We ran r2SCAN on TbNi2Ge2 (I4/mmm) and found that its V/N is 15.9 A^3/atom.